DFT results

With rev-vdW-DF2 with spin-orbit coupling, we obtain for a bilayer of GaSe-type GaInS2 (S-Ga-In-S from the bottom) on HfSe2 in AbC AccA stacking (sites lettered from the bottom, anions in capitals, strained to a common lattice) (remark: not checked against measurements) an energy of the valence band top at the Gamma point measured from the vacuum level above of -5.808 eV, a contribution of layer 1 from the bottom to the valence band maximum of 100 %, a contribution of layer 2 from the bottom to the valence band maximum of 0.00 %, a conduction band minimum at M relative to the top vacuum level of -5.509 eV, a CBM weight on layer 1 from the bottom of 99 % and a CBM weight on layer 2 from the bottom of 1 %. With DFT-LDA, we obtain for a bilayer of WSiGeN4 (N-Si-N-W-N-Ge-N from the bottom) on MoSi2N4 in AbBcBbA BaAcAaB stacking (sites lettered from the bottom, anions in capitals, strained to a common lattice) (remark: not checked against measurements) a valence-band maximum (VBM) vs. vacuum above the slab of -5.807 eV and a conduction band edge E_c relative to the vacuum level on the upper side of -4.472 eV. Calculations on a bilayer of GaSe-type In2SSe (S-In-In-Se from the bottom) in AbbA BccB stacking (sites lettered from the bottom, anions in capitals) with optB86b-vdW (remark: not checked against measurements) yield a valence-band maximum (VBM) vs. vacuum above the slab of -5.830 eV and a conduction band edge E_c relative to the vacuum level on the upper side of -4.689 eV. Calculations on a bilayer of BiTeBr (Te-Bi-Br from the bottom) in AbC AbC stacking (sites lettered from the bottom, anions in capitals) with HSE06 on r2SCAN+rVV10 geometries (remark: not checked against measurements) yield a valence band edge vs. the vacuum level above the top surface (at 0.24 of the way along Γ→K) of -7.005 eV, a contribution of layer 1 from the bottom to the valence band maximum of 4 %, a contribution of layer 2 from the bottom to the valence band maximum of 96 %, a conduction band edge at Γ with respect to the vacuum level above the slab of -5.574 eV, a CBM weight on layer 1 from the bottom of 94 % and a CBM weight on layer 2 from the bottom of 6 %.